Task: estimate the r2SCAN+rVV10 result for Sc2CI (P63/mmc) (face: (0 0 1)).
Answer: proportion of the equilibrium crystal habit covered by {0001} faces 42 %

Task: estimate the r2SCAN result for Tm6AgTe2 (P-62m) (face: (0 0 1)).
Answer: proportion of the equilibrium crystal habit covered by {0001} faces 4 %

Q: What does r2SCAN give for OsRu (P-6m2) (face: (0 0 1))?
A: The proportion of the equilibrium crystal habit covered by {0001} faces is 17 %.

Q: What does r2SCAN+rVV10 give for Ag$_{15}$Pd (P-6m2)?
A: The proportion of the equilibrium crystal habit covered by {0001} faces is 17 %.

Task: estimate the r2SCAN result for Al$_2$PdO$_4$H (P6$_3$/mmc) (face: (0 0 1)).
Answer: proportion of the equilibrium crystal habit covered by {0001} faces 51 %

Task: estimate the r2SCAN+rVV10 result for thorium oxyfluoride (ThOF$_2$) (P-3c1) (face: (0 0 1)).
Answer: proportion of the equilibrium crystal habit covered by {0001} faces 25 %

Task: estimate the r2SCAN+rVV10 result for Ru$_4$TiBa$_6$TlO$_{18}$ (P-3m1) (face: (0 0 1)).
Answer: proportion of the equilibrium crystal habit covered by {0001} faces 64 %

Q: What does r2SCAN+rVV10 give for AlB2-type magnesium diboride (face: (0 0 1))?
A: The proportion of the equilibrium crystal habit covered by {0001} faces is 0.0 %.